Computed values

Crystal	Symmetry	Theory	Result
CaYO(BO3)	No. 62	r2SCAN	average QTAIM charge of Ca 1.62 e; average QTAIM charge of Y 2.23 e; average QTAIM charge of B 2.40 e; average QTAIM charge of O -1.56 e
YScZn2Sn2	No. 194	r2SCAN	average QTAIM charge of Y 1.58 e; average QTAIM charge of Sc 1.49 e; average QTAIM charge of Zn -0.42 e; average QTAIM charge of Sn -1.11 e
CsK2Au3Bi2	No. 166	r²SCAN+rVV10	average QTAIM charge of Cs 0.71 e; average QTAIM charge of K 0.77 e; average QTAIM charge of Au -0.51 e; average QTAIM charge of Bi -0.37 e
MnInGaO4	No. 74	r²SCAN+U	average QTAIM charge of Mn 1.52 e; average QTAIM charge of In 1.94 e; average QTAIM charge of Ga 1.93 e; average QTAIM charge of O -1.35 e
ScAu2Si	Cmcm	r2SCAN	average QTAIM charge of Sc 1.68 e; average QTAIM charge of Au -0.96 e; average QTAIM charge of Si 0.24 e
Sc2ZrCo	No. 63	r2SCAN	average QTAIM charge of Sc 1.27 e; average QTAIM charge of Zr -0.08 e; average QTAIM charge of Co -2.46 e
V3Ru5	No. 65	r2SCAN	average QTAIM charge of V 1.16 e; average QTAIM charge of Ru -0.69 e
Pt2Te	No. 63	r²SCAN+rVV10	average QTAIM charge of Pt -0.21 e; average QTAIM charge of Te 0.43 e